Calculated properties

We ran r2SCAN on HSE06 geometries on the point defect Bi_{Y} in cubic Y₂O₃ (charge -3, spin 1/2, on the Y site with 6 O at a mean 2.28 Å, about C1 symmetry, nucleus: O with 4 Y at 2.23 to 2.33 Å, 3.49 Å from the atom with the most spin) (remark: this charge is never the stable one) and found that its ¹⁷O CQ is -1.26 MHz and its local spin population from Voronoi analysis is 0.036 electrons.
We ran DD-PBE0 on HSE06 geometries on a nearest-neighbor Si_{Hf}–Hᵢ pair in HfZrO₄ [Pc, no. 7] (polar orthorhombic phase, Hf and Zr in alternate (001) planes, charge 0, spin 1/2, about C1 symmetry, nucleus: O with 1 Si at 1.64 Å, 1 Hf at 2.21 Å and 1 Zr at 2.22 Å, 1.64 Å from the atom with the most spin) (remark: this charge is never the stable one; the sign means little, as η is near 1) and found that its ¹⁷O CQ is -2.91 MHz.
We ran DD-PBE0 on HSE06 geometries on a nearest-neighbor Si_{Hf}–Hᵢ pair in o-HfO₂ [Pca2₁, no. 29] (charge 0, spin 1/2, about C1 symmetry, nucleus: O with 1 Si at 1.64 Å and 2 Hf at 2.19 to 2.21 Å, 1.64 Å from the atom with the most spin) (remark: this charge is never the stable one; the electron may be partly the host's own; the sign means little, as η is near 1) and found that its ¹⁷O CQ is -2.98 MHz.
When a nearest-neighbor F_{O}–La_{Zr} pair in monoclinic ZrO₂ [P2₁/c, no. 14] (charge +1, spin 1/2, on the O site with 3 Zr at a mean 2.09 Å, about C1 symmetry, nucleus: O with 3 Zr at 2.15 to 2.25 Å and 1 La at 2.40 Å, 4.48 Å from the atom with the most spin) is calculated with r2SCAN on HSE06 geometries (remark: a lower, rearranged state exists), the ¹⁷O CQ is 0.80 MHz and the local spin population from Voronoi analysis is 0.018 electrons.
When a nearest-neighbor Ge_{Ga}–Oᵢ pair in beta-Ga₂O₃ (charge 0, spin 1/2, on the Ga site with 4 O at a mean 1.84 Å, about C1 symmetry, nucleus: O with 3 Ga at 1.86 to 1.95 Å and 1 O at 2.00 Å, 2.0 Å from the atom with the most spin) is calculated with r2SCAN on HSE06 geometries (remark: this charge is never the stable one), the ¹⁷O CQ is -1.05 MHz and the local spin population from Voronoi analysis is 0.334 electrons.
We ran r2SCAN on HSE06 geometries on the point defect Cr_{Al} in alpha-Al₂O₃ [R3̄c, no. 167] (charge +1, spin 1, about C1 symmetry, nucleus: O with 1 Cr at 1.85 Å and 3 Al at 1.89 to 2.03 Å, 1.85 Å from the atom with the most spin) and found that its ¹⁷O CQ is -2.73 MHz and its local spin population from Voronoi analysis is 0.010 electrons.
When the point defect Mn_{Hf} in zircon-type HfSiO₄ (charge +1, spin 2, about Cs symmetry, nucleus: O with 1 Si at 1.64 Å, 1 Mn at 1.89 Å and 1 Hf at 2.19 Å, 1.89 Å from the atom with the most spin, mean of 2 alike) is calculated with DFT-HSE06 (remark: the ground state is unsure; the sign means little, as η is near 1), the ¹⁷O CQ is 5.73 MHz and the nuclear quadrupole coupling asymmetry η is 0.90.
We ran PBEsol on HSE06 geometries on a nearest-neighbor Y_{Ti}–Hᵢ pair in anatase (TiO₂) (charge +1, spin 1/2, about Cs symmetry, nucleus: O with 3 Ti at 1.92 to 2.00 Å, 2.67 Å from the atom with the most spin, mean of 2 alike) (remark: a lower, rearranged state exists; the sign means little, as η is near 1) and found that its ¹⁷O CQ is 1.11 MHz.
When a nearest-neighbor Y_{Zr}–Hᵢ pair in zircon (ZrSiO₄) (charge -1, spin 1/2, about C1 symmetry, nucleus: O with 1 Si at 1.61 Å and 2 Zr at 2.16 to 2.20 Å, 2.16 Å from the atom with the most spin) is calculated with r2SCAN on HSE06 geometries (remark: this charge is never the stable one; the sign means little, as η is near 1), the ¹⁷O CQ is -2.57 MHz.
When a nearest-neighbor N_{O}–Na_{Zn} pair in zincite (ZnO) (charge +2, spin 1, about C1 symmetry, nucleus: O with 4 Zn at 1.92 to 1.98 Å, 2.96 Å from the atom with the most spin) is calculated with r2SCAN on HSE06 geometries, the ¹⁷O CQ is -0.78 MHz and the local spin population from Voronoi analysis is 0.020 electrons.
We ran r2SCAN on HSE06 geometries on Al on Si's site next to P on Si's site in Si2N2O [Cmc21] (charge -1, spin 1/2, about C1 symmetry, nucleus: O with 1 P at 1.61 Å and 1 Al at 1.78 Å, 1.61 Å from the atom with the most spin) (remark: this charge is never the stable one) and found that its ¹⁷O CQ is -4.64 MHz and its local spin population from Voronoi analysis is 0.186 electrons.
When Al on Si's site next to S on O's site in α-quartz SiO2 [P3221] (charge 0, spin 1/2, about C1 symmetry, nucleus: O with 1 Si at 1.59 Å and 1 Al at 1.71 Å, 2.85 Å from the atom with the most spin) is calculated with r2SCAN on HSE06 geometries, the ¹⁷O CQ is -3.02 MHz and the local spin population from Voronoi analysis is 0.059 electrons.
When the point defect Cu_{La} in hexagonal La₂O₃ [P3̄m1, no. 164] (charge +1, spin 1/2, about C1 symmetry, nucleus: O with 4 La at 2.37 to 2.45 Å, 2.92 Å from the atom with the most spin) is calculated with r2SCAN on HSE06 geometries (remark: a lower, rearranged state exists), the ¹⁷O CQ is -0.98 MHz and the local spin population from Voronoi analysis is 0.041 electrons.
We ran r2SCAN on HSE06 geometries on a nearest-neighbor Hf_{In}–Fᵢ pair in bixbyite In₂O₃ [Ia3̄, no. 206] (charge +1, spin 1/2, on the In site with 6 O at a mean 2.19 Å, about C1 symmetry, nucleus: O with 1 Hf at 2.12 Å, 2 In at 2.13 to 2.34 Å and 1 F at 2.23 Å, with the most spin) (remark: a lower, rearranged state exists) and found that its ¹⁷O CQ is -11.3 MHz and its local spin population from Voronoi analysis is 0.761 electrons.
We ran r2SCAN on HSE06 geometries on the point defect Os_{Ti} in tetragonal SrTiO₃ (charge +2, spin 1, about C1 symmetry, nucleus: O with 2 Ti at 1.87 to 2.05 Å and 2 Sr at 2.69 to 2.70 Å, 4.29 Å from the atom with the most spin) (remark: some of the distortion may be the host's own) and found that its ¹⁷O CQ is -0.78 MHz and its local spin population from Voronoi analysis is 0.009 electrons.
We ran r2SCAN on HSE06 geometries on the point defect Mn_{Ge} in tetragonal GeO₂ (charge -1, spin 2, about D2h symmetry, nucleus: O with 3 Ge at 1.84 to 1.90 Å, 4.4 Å from the atom with the most spin, mean of 2 alike) and found that its ¹⁷O CQ is 7.40 MHz and its local spin population from Voronoi analysis is 0.006 electrons.